Q: What does BEEF-vdW give for SSbScSe₂ (Pm, #6)?
A: The formation energy per atom is -1.0 eV atom⁻¹.

Task: estimate the optB86b-vdW result for BeCdP₄Si₂ (Ama2, #40) (remark: doubtful: it includes the strain energy of another functional's geometry).
Answer: formation energy per atom -0.2 eV atom⁻¹

Q: What does HSE06 give for Ba2LaTaO6 (C2/m)?
A: The formation energy per atom is -3.2 eV atom⁻¹.

Q: What does PET-MAD-S 1.6 (machine-learned potential) give for C₂HfIn₂V₃ (P3m1, #156)?
A: The formation energy per atom is -0.5 eV atom⁻¹.

Q: What does PBEsol give for AuCa₂Ga (Fm-3m, #225)?
A: The formation energy per atom is -0.6 eV atom⁻¹.

Q: What does HSE06 give for In₂Mg₂SrZn₂ (R-3m, #166) (remark: doubtful: it includes the strain energy of another functional's geometry)?
A: The formation energy per atom is -0.2 eV atom⁻¹.

Q: What does r2SCAN give for InNbZr₂ (P4/mmm, #123)?
A: The formation energy per atom is -0.2 eV atom⁻¹.

Task: estimate the PET-OMAD-S+D3(BJ) (machine-learned potential) result for Hg₂Te₅Zn₃ (I-4m2, #119).
Answer: formation energy per atom -0.2 eV atom⁻¹

Q: What does LDA give for PtSSe₃Zr (Pm, #6) (remark: doubtful: it includes the strain energy of another functional's geometry)?
A: The formation energy per atom is -0.9 eV atom⁻¹.

Task: estimate the r2SCAN+D3(BJ) result for a 2D form of CF₂Ti₂ (P-3m1, #164) (1-layer).
Answer: formation energy per atom -2.4 eV atom⁻¹

Task: estimate the HSE06+D3(BJ) result for a 2D form of MoNbS₈W₂ (Pm, #6) (1-layer) (remark: doubtful: it includes the strain energy of another functional's geometry).
Answer: formation energy per atom -0.9 eV atom⁻¹

Task: estimate the r2SCAN result for CSi₂Sn₃ (Cm, #8).
Answer: formation energy per atom 0.5 eV atom⁻¹

Q: What does optB86b-vdW give for Ga5Al3As4Sb4 (Cm) (remark: doubtful: it includes the strain energy of another functional's geometry)?
A: The formation energy per atom is -0.2 eV atom⁻¹.

Q: What does rVV10 give for IrSc₆SeTe (P-62c, #190) (remark: doubtful: it includes the strain energy of another functional's geometry)?
A: The formation energy per atom is -0.8 eV atom⁻¹.

Task: estimate the r2SCAN result for CuPt₄Sn (C2/m, #12).
Answer: formation energy per atom -0.2 eV atom⁻¹

Task: estimate the GAM result for Au₅Pd₇ (C2/m, #12) (remark: doubtful: it includes the strain energy of another functional's geometry).
Answer: formation energy per atom 0.0 eV atom⁻¹